First-principles data

1. Nb2N in P-31m, #162, Y dissolved, rich limits set by the pure elements or spontaneous vacancies, ignoring other compounds: PBEsol on r²SCAN geometries (remark: the same calculation in r2SCAN missed its lab check) equilibrium activation energy of diffusion by Nb vacancies, from its most stable site (Nb-rich) 6.47 eV, equilibrium activation energy of diffusion by Nb vacancies, from its most stable site (N-rich) 4.86 eV
2. NbC in Fm-3m, #225, La dissolved, rich limits set by the pure elements or spontaneous vacancies, ignoring other compounds: optB86b-vdW on r²SCAN geometries (remark: the same calculation in r2SCAN missed its lab check; may not be converged with the cell's size; this route is in doubt) equilibrium activation energy of diffusion by Nb vacancies, from its most stable site (Nb-rich) 7.29 eV, equilibrium activation energy of diffusion by Nb vacancies, from its most stable site (C-rich) 7.17 eV
3. NbN in P-6m2, #187, Sc dissolved, rich limits set by the pure elements or spontaneous vacancies, ignoring other compounds: PBEsol on r²SCAN geometries (remark: the same calculation in r2SCAN missed its lab check) equilibrium activation energy of diffusion by Nb vacancies, from its most stable site (Nb-rich) 6.36 eV, equilibrium activation energy of diffusion by Nb vacancies, from its most stable site (N-rich) 3.69 eV
4. NbSi2 in P6222, #180, V dissolved, rich limits set by the pure elements or spontaneous vacancies, ignoring other compounds: RPBE on r²SCAN geometries (remark: the same calculation in r2SCAN missed its lab check; this route is in doubt) equilibrium activation energy of diffusion by Nb vacancies, from its most stable site (Nb-rich) 8.20 eV, equilibrium activation energy of diffusion by Nb vacancies, from its most stable site (Si-rich) 6.62 eV